Simulation summary

[B2GP-PLYP-D3(BJ)//ωB97X-D3(BJ)] gas-phase dissociation Nb(NtBu)(OH)2 → Nb(NtBu)(OH) + OH (remark: not checked against measurements; a ground state's spin is unsure): bond dissociation energy at 0 K = 5.41 eV